First-principles data

According to r²SCAN+D3(BJ), Ga2TeSe (P-6m2) has a ΔHf of -0.52 eV per atom.
According to DFT (r2SCAN), Be2Zn3S5 (R3m) (-1.2% uniaxial strain along [0001]) has a V/N of 17.4 Å³ per atom.
According to HISS, HfTiNbSn (P4mm) (-0.8% biaxial strain in the (001) plane) has an electronic density of states near the Fermi level (within about 0.2 eV) of 0.418 states/eV per atom, an avg. Fermi velocity vF of 5.417 10⁵ m/s, a strain energy of 1.760 meV/atom and a mean biaxial stress (tension positive) of -1.825 GPa.
According to DFT-PBEsol, CaMn2O3 (Cmmm) has a minimum optical phonon frequency ω_min at the Γ point (imaginary modes negative) of 143.8 cm^-1.
At the hybrid DFT (HSE06) level, NaCaIrH6 (P42/mmc) shows a density of 4.651 g/cm³, an average nearest-neighbor distance ⟨dNN⟩ of 1.864 Å, a unit cell dimension a of 5.068 Å and a cell length c of 7.265 Å.
At the mBEEF level, La6FeCoSn2 (I4mm) shows an electronic density of states near the Fermi level (within about 0.2 eV) of 0.590 states/eV per atom.
According to optB88-vdW, Li4NCl (R-3m) (+3% biaxial strain in the (10-10) plane, other dimensions held) has a strain energy of 6.638 meV/atom and a mean biaxial stress (tension positive) of 2.642 GPa.
According to DFT (r2SCAN), Pb2FeMoO6 (I4/m) has a magnetic moment of 0.40 μB/atom.